{"formula": "Ti2Zr2Se7S", "sg": "#8", "xc": "rVV10", "remark": "doubtful: the cell and its end members may not have kept one structure", "alloy formation enthalpy from the P2/m parent compounds ZrTiS4 and ZrTiSe4 [meV atom⁻¹]": 1.985}
{"formula": "Ti2Zr2Se3S5", "sg": "#8", "xc": "HSE06+D3(BJ)", "remark": "doubtful: the cell and its end members may not have kept one structure", "alloy formation enthalpy from the P2/m parent compounds ZrTiS4 and ZrTiSe4 [meV atom⁻¹]": 9.055}